DFT results

## Fe₂Ir₄GaAl [P4/mmm], Ag at the Ir position, 1 out of 16
vdW-DF-cx results
DOS near EF (about ±0.4 eV): 0.759 states/eV per atom
DOS spin polarization near EF: -63.34 %
net μ_spin per cell: 32.51 μ_B
highest spin moment of any atom: 3.049 μ_B

## ThSi2-type YSi₂, Cd at the Si position, 1 out of 20
LDA results
DOS near EF (about ±0.4 eV): 0.419 states/eV per atom